{"formula": "BaPd2InGe", "sg": "P4/nmm", "xc": "PBEsol+DMFT", "largest long-lived d-shell local moment in the paramagnetic state [μ_B]": 0.017, "instantaneous d-shell moment (maximum over sites) [μ_B]": 0.702, "quasiparticle mass enhancement 1/Z": 1.006}
{"formula": "orthorhombic Rh2Fe2SrBaP4", "sg": "C222", "xc": "PBEsol+DMFT", "largest long-lived d-shell local moment in the paramagnetic state [μ_B]": 0.207, "instantaneous d-shell moment (maximum over sites) [μ_B]": 1.744, "quasiparticle mass enhancement 1/Z": 1.213}
{"formula": "Nb2Fe", "sg": "I4/mmm", "case": "(100) surface, 4.7 Å film", "xc": "PBEsol+DMFT", "largest long-lived d-shell local moment in the paramagnetic state [μ_B]": 2.068, "instantaneous d-shell moment (maximum over sites) [μ_B]": 2.496}
{"formula": "cubic CuMoTi2", "sg": "Fm-3m", "xc": "PBEsol+DMFT", "largest long-lived d-shell local moment in the paramagnetic state [μ_B]": 0.080, "instantaneous d-shell moment (maximum over sites) [μ_B]": 1.705, "quasiparticle mass enhancement 1/Z": 1.134}
{"formula": "orthorhombic Ru2ScAs2", "sg": "Fmmm", "xc": "PBEsol+DMFT", "largest long-lived d-shell local moment in the paramagnetic state [μ_B]": 0.035, "instantaneous d-shell moment (maximum over sites) [μ_B]": 1.441, "quasiparticle mass enhancement 1/Z": 1.077}
{"formula": "monoclinic CrTe2I", "sg": "C2/m", "case": "sheet, 1-layer", "xc": "PBEsol+DMFT", "largest long-lived d-shell local moment in the paramagnetic state [μ_B]": 3.472, "instantaneous d-shell moment (maximum over sites) [μ_B]": 3.669}
{"formula": "tetragonal GaAl2Ni9", "sg": "P4/mmm", "xc": "PBEsol+DMFT", "largest long-lived d-shell local moment in the paramagnetic state [μ_B]": 0.158, "instantaneous d-shell moment (maximum over sites) [μ_B]": 1.011, "quasiparticle mass enhancement 1/Z": 1.670}
{"formula": "rhombohedral Ni4CaO8", "sg": "R-3m", "case": "P-on-O substitution (site 1 of 2), 1-in-16 replacement", "xc": "PBEsol+DMFT", "largest long-lived d-shell local moment in the paramagnetic state [μ_B]": 1.776, "instantaneous d-shell moment (maximum over sites) [μ_B]": 1.843}
{"formula": "trigonal TiMn2AgLiSe6", "sg": "P312", "xc": "PBEsol+DMFT", "largest long-lived d-shell local moment in the paramagnetic state [μ_B]": 4.195, "instantaneous d-shell moment (maximum over sites) [μ_B]": 4.273}
{"formula": "V2CrB6", "sg": "P6/mmm", "case": "(10-10) surface, 8.9 Å film", "xc": "PBEsol+DMFT", "largest long-lived d-shell local moment in the paramagnetic state [μ_B]": 0.543, "instantaneous d-shell moment (maximum over sites) [μ_B]": 1.958, "quasiparticle mass enhancement 1/Z": 1.355}
{"formula": "cubic AlV6Ge", "sg": "Pm-3", "case": "Ga-on-Ge substitution, 1-in-4 replacement", "xc": "PBEsol+DMFT", "largest long-lived d-shell local moment in the paramagnetic state [μ_B]": 0.436, "instantaneous d-shell moment (maximum over sites) [μ_B]": 1.927}
{"formula": "tetragonal GaCoFe4", "sg": "P4/mmm", "case": "Zn-on-Ga substitution, 1-in-4 replacement", "xc": "PBEsol+DMFT", "largest long-lived d-shell local moment in the paramagnetic state [μ_B]": 2.322, "instantaneous d-shell moment (maximum over sites) [μ_B]": 2.632}
{"formula": "cubic VCo (110)", "sg": "Pm-3m", "case": "8.1 Å thick", "xc": "PBEsol+DMFT", "largest long-lived d-shell local moment in the paramagnetic state [μ_B]": 0.849, "instantaneous d-shell moment (maximum over sites) [μ_B]": 2.182, "quasiparticle mass enhancement 1/Z": 2.135}
{"formula": "tetragonal Al2NbTi", "sg": "P4/mmm", "xc": "PBEsol+DMFT", "largest long-lived d-shell local moment in the paramagnetic state [μ_B]": 0.143, "instantaneous d-shell moment (maximum over sites) [μ_B]": 1.717}
{"formula": "hexagonal Pt3Co", "sg": "P-6m2", "case": "Mn-on-Co substitution, 1-in-9 replacement", "xc": "PBEsol+DMFT", "largest long-lived d-shell local moment in the paramagnetic state [μ_B]": 3.883, "instantaneous d-shell moment (maximum over sites) [μ_B]": 3.996}
{"formula": "tetragonal Ni6FeCr", "sg": "P4/mmm", "xc": "PBEsol+DMFT", "largest long-lived d-shell local moment in the paramagnetic state [μ_B]": 2.731, "instantaneous d-shell moment (maximum over sites) [μ_B]": 3.235}
{"formula": "rhombohedral Pt3MnSb8", "sg": "R-3", "xc": "PBEsol+DMFT", "remark": "not the ground state", "largest long-lived d-shell local moment in the paramagnetic state [μ_B]": 2.896, "instantaneous d-shell moment (maximum over sites) [μ_B]": 3.141}
{"formula": "rhombohedral FeRuCrGe", "sg": "R3m", "xc": "PBEsol+DMFT", "largest long-lived d-shell local moment in the paramagnetic state [μ_B]": 2.285, "instantaneous d-shell moment (maximum over sites) [μ_B]": 2.784}
{"formula": "L12 Pd3Fe", "xc": "PBEsol+DMFT", "largest long-lived d-shell local moment in the paramagnetic state [μ_B]": 2.989, "instantaneous d-shell moment (maximum over sites) [μ_B]": 3.098}
{"formula": "hexagonal GaMnTiC", "sg": "P-6m2", "case": "Si-on-C substitution, 1-in-8 replacement", "xc": "PBEsol+DMFT", "largest long-lived d-shell local moment in the paramagnetic state [μ_B]": 2.030, "instantaneous d-shell moment (maximum over sites) [μ_B]": 2.716}
{"formula": "MoWNi8", "sg": "P2/m", "xc": "PBEsol+DMFT", "largest long-lived d-shell local moment in the paramagnetic state [μ_B]": 0.342, "instantaneous d-shell moment (maximum over sites) [μ_B]": 1.738, "quasiparticle mass enhancement 1/Z": 2.083}
{"formula": "orthorhombic AlVZnO4", "sg": "Imma", "xc": "PBEsol+DMFT", "largest long-lived d-shell local moment in the paramagnetic state [μ_B]": 1.964, "instantaneous d-shell moment (maximum over sites) [μ_B]": 2.158}
{"formula": "tetragonal NbS2 (niobium disulfide)", "sg": "P4_2/mnm", "xc": "PBEsol+DMFT", "largest long-lived d-shell local moment in the paramagnetic state [μ_B]": 0.162, "instantaneous d-shell moment (maximum over sites) [μ_B]": 1.685, "quasiparticle mass enhancement 1/Z": 1.135}
{"formula": "LaIrRhSnP", "sg": "P4/nmm", "case": "(100) surface, 4.1 Å film", "xc": "PBEsol+DMFT", "largest long-lived d-shell local moment in the paramagnetic state [μ_B]": 0.059, "instantaneous d-shell moment (maximum over sites) [μ_B]": 1.192, "quasiparticle mass enhancement 1/Z": 1.038}